{"compound": "slab model of the monoclinic HfO2 (111) surface (P21/c, free-standing, 8 cation layers)", "system": "in-plane lattice constants optimized, areas taken before relaxation, unpassivated", "method": "r2SCAN+rVV10", "remark": "not checked against measurements", "lower principal in-plane strain from the bulk's lattice (positive if tensile) [%]": -1.42, "higher principal in-plane strain from the bulk's lattice (positive if tensile) [%]": 0.06, "energy gained by relaxing the in-plane lattice [meV per cation]": 7.1}
{"compound": "T-phase (P42/nmc) Hf0.5Zr0.5O2 (101) film with 3 layers of metal ions and vacuum on both sides", "system": "indexed on a 3.6 × 3.6 × 5.2 Å cell, Hf and Zr in alternate planes, in-plane lattice relaxed, with areas as cut, bare", "method": "r2SCAN+rVV10", "remark": "not checked against measurements; the film left that phase as it relaxed, and what it became depends on the search", "lower principal in-plane strain from the bulk's lattice (positive if tensile) [%]": -5.15, "higher principal in-plane strain from the bulk's lattice (positive if tensile) [%]": -3.75, "energy gained by relaxing the in-plane lattice [meV per cation]": 125.3}
{"compound": "a free-standing (001) film of 4 cation layers cut from tetragonal (P42/nmc) ZrO2", "system": "indexed on a 3.6 × 3.6 × 5.2 Å cell, in-plane lattice relaxed, with areas as cut, bare", "method": "r2SCAN+rVV10", "remark": "not checked against measurements; the film left that phase as it relaxed, and what it became depends on the search", "lower principal in-plane strain from the bulk's lattice (positive if tensile) [%]": -6.72, "higher principal in-plane strain from the bulk's lattice (positive if tensile) [%]": 7.43, "energy gained by relaxing the in-plane lattice [meV per cation]": 174.7}